## Mn2Co4AlSn (#166)
optB88-vdW results
net spin moment: 1.1 μ_B/atom

## Fe5CoNi6 (Immm)
GGA-PBEsol results
net spin moment: 1.5 μ_B/atom

## FeNbF6 (#225)
GGA-PBEsol results
net spin moment: 0.4 μ_B/atom

## Sr2FeCuO4 (#12), external pressure of 4.5 GPa
HISS results
net spin moment: 0.0 μ_B/atom

## CrHgO2 (#166), ↑↓↑↓ spin order
mBEEF results
net spin moment: 0.0 μ_B/atom

## Y3FeIn5 (#189)
SOGGA results
remark: not the ground state
net spin moment: 0.2 μ_B/atom

## CrNi2Sn (Pm-3m)
r2SCAN meta-GGA results
remark: not the ground state
net spin moment: 0.7 μ_B/atom

## Hf3CrSe8 (#164)
TM results
net spin moment: 0.2 μ_B/atom